compound	space group	case	experiment	functional	result
L21 FeCo$_{2}$Ge	-	-1.2% uniaxial strain along [110]	-	DFT (PBEsol)	minimum optical phonon frequency ω$_{min}$ at the Γ point (imaginary modes negative) 197.4 cm⁻¹
orthorhombic ZnSiN2	Pna21	+0.5% biaxial strain in the (001) plane	ZnSiN2 (Pna21): refractive index = 2.179 (film, at 676.4 nm, in the basal plane, TE min guided mode, assumed to be n_x)	r²SCAN+D3(BJ)	minimum optical phonon frequency ω$_{min}$ at the Γ point (imaginary modes negative) 145.2 cm⁻¹; mean electronic dielectric constant ε$_{∞}$ 4.786; polarization-averaged long-wavelength refractive index 2.188